Simulation summary

monoclinic TiWAlSn3 (Cc) | PBEsol+SOC (remark: doubtful: it includes the strain energy of another functional's geometry) | energy of mixing from TiWSn4 and TiWAl4 in the Fdd2 structure: 16.41 meV/atom
orthorhombic TiWAl3Sn (Fdd2) | DFT (PBEsol) (remark: doubtful: the cell and its end members may not have kept one structure) | energy of mixing from TiWSn4 and TiWAl4 in the Fdd2 structure: 40.69 meV/atom